an extra Co atom in H-free amorphous silicon oxycarbide with 9% C (total charge +2, E$_F$ halfway between the band edges, sample mean over cells with the metal at each cell's lowest-energy site) was studied in HSE06 on r2SCAN geometries (remark: not checked against measurements; the glass is a bond-switching model), where its E$_{sol}$ vs. isolated Co atom equals -0.74 eV. Within PBEsol on r2SCAN geometries, a cadmium-on-silicon substitution (CdSi) in nickel disilicide (NiSi$_2$) in Fm$\bar{3}$m (Δμ$_i$ ≤ 0 and vacancy E$_f$ ≥ 0 as the only bounds on the rich limits, no limits from other compounds) (remark: not checked against measurements) is found to have a defect formation energy of dissolved Cd, Ni-rich chemical potentials, bulk Cd reference of 0.09 eV and a defect formation energy of dissolved Cd, Si-rich chemical potentials, bulk Cd reference of 0.77 eV. Within RPBE on r2SCAN geometries, Cd on N's site in TiTaN2 in I41/amd (an ordered alloy) (remark: not checked against measurements) is found to have an E$_{sol}$(Cd) vs. bulk Cd and N$_2$ of 9.10 eV. Within PBEsol on rescaled r2SCAN geometries, an interstitial chlorine atom ($\mathrm{Cl_{i}}$) in dititanium nitride (Ti$_2$N) in P4$_2$/mnm (lowest-energy site, Cl referenced to gas-phase Cl$_2$) (remark: not checked against measurements; the lowest interstitial has a host atom off its site, which may take a high barrier to reach; in the undisturbed crystal it would dissolve less, bind to vacancies more strongly and perhaps move faster) is found to have a heat of solution without zero-point correction of 1.30 eV and an impurity solution energy after r2SCAN zero-point correction of 1.35 eV. Within optB86b-vdW on r2SCAN geometries, an interstitial palladium atom ($\mathrm{Pd_{i}}$) in niobium disilicide (NbSi$_2$) in P6$_2$22 (remark: not checked against measurements) is found to have a dissolution energy of Pd, referenced to bulk Pd of 2.55 eV. Within PBEsol on r2SCAN geometries, a vanadium-on-titanium substitution in pentatitanium trisilicide (Ti$_5$Si$_3$) in P6$_3$/mcm (lowest-energy inequivalent site) (remark: not checked against measurements) is found to have a heat of solution of vanadium (references: bulk V and bulk Ti) of 0.08 eV. Within DFT (r2SCAN), an iron-on-nitrogen substitution (FeN) in tantalum(III) nitride (TaN) in P$\bar{6}$2m (Δμ$_i$ ≤ 0 and vacancy E$_f$ ≥ 0 as the only bounds on the rich limits, no limits from other compounds) (remark: not checked against measurements; may not be converged with the cell's size) is found to have a defect formation energy of dissolved Fe, Ta-rich chemical potentials, bulk Fe reference of 4.30 eV and a defect formation energy of dissolved Fe, N-rich chemical potentials, bulk Fe reference of 7.00 eV. an extra Ru atom in amorphous MgAl2O4 (charge -1, Fermi level at mid-gap, mean over cells' lowest sites) was studied in r2SCAN+rVV10 on r2SCAN geometries (remark: not checked against measurements; a learned potential made the glass), where its dissolution energy relative to bulk Ru equals 5.82 eV and its E$_{sol}$ vs. isolated Ru atom equals -0.85 eV. Within RPBE on r2SCAN geometries, a cadmium-on-aluminum substitution (CdAl) in Ta$_2$AlC in P6$_3$/mmc (remark: not checked against measurements) is found to have a heat of solution of cadmium (references: bulk Cd and bulk Al) of 1.10 eV. Within optB86b-vdW on r2SCAN geometries, a beryllium-on-aluminum substitution (BeAl) in Ni$_2$Al$_3$ in P$\bar{3}$m1 (lowest-energy inequivalent site, rich limits bounded by the elemental phases or spontaneous vacancy formation, competing compounds not considered) (remark: not checked against measurements) is found to have a defect formation energy of dissolved Be, Ni-rich chemical potentials, bulk Be reference of -0.13 eV and a defect formation energy of dissolved Be, Al-rich chemical potentials, bulk Be reference of 0.90 eV. an extra Zn atom in amorphous Na2Si2O5 (charge +1, Fermi level at mid-gap, mean over cells' lowest sites) was studied in r2SCAN+rVV10 on r2SCAN geometries (remark: not checked against measurements; a learned potential made the glass), where its dissolution energy relative to bulk Zn equals 0.75 eV and its E$_{sol}$ vs. isolated Zn atom equals -0.93 eV. A nickel-on-hafnium substitution (NiHf) in hafnium(IV) carbide (HfC) in Fm$\bar{3}$m was studied in RPBE on r2SCAN geometries (remark: not checked against measurements), where its heat of solution of nickel (references: bulk Ni and bulk Hf) equals 5.68 eV. Within optB86b-vdW on r2SCAN geometries, Cu on Rh's site in RhAl in Pm-3m (rich limits set by the pure elements or spontaneous vacancies, ignoring other compounds) (remark: not checked against measurements) is found to have a defect formation energy of dissolved Cu, Rh-rich chemical potentials, bulk Cu reference of 1.90 eV and a defect formation energy of dissolved Cu, Al-rich chemical potentials, bulk Cu reference of 0.17 eV. One He atom in a-La$_2$O$_3$ (lowest-energy interstitial site of one cell, centre 2.68 Å from the nearest pristine host atom, shortest contact with the host He···O 2.75 Å) was studied in rev-vdW-DF2 on r2SCAN+rVV10 geometries (remark: not checked against measurements; a learned potential made the glass), where its dissolution energy (referenced to the free gas, negative if favorable) equals 0.15 eV. Within r2SCAN+rVV10 on r2SCAN geometries, Ni interstitial in a-GeS$_2$ (total charge +1, E$_F$ halfway between the band edges, sample mean over cells with the metal at each cell's lowest-energy site) (remark: not checked against measurements; a learned potential made the glass; the guest binds to a flaw of the glass in some cells; charge or spin leaves the guest in some cells) is found to have a dissolution energy relative to bulk Ni of 0.36 eV and an E$_{sol}$ vs. isolated Ni atom of -4.48 eV. Within rev-vdW-DF2 on r2SCAN+rVV10 geometries, one He atom in a-Hf$_2$Si$_2$O$_5$N$_2$ (lowest-energy interstitial site of one cell, centre 2.75 Å from the nearest pristine host atom, shortest contact with the host He···O 2.76 Å) (remark: not checked against measurements; a learned potential made the glass) is found to have a dissolution energy (referenced to the free gas, negative if favorable) of -0.03 eV.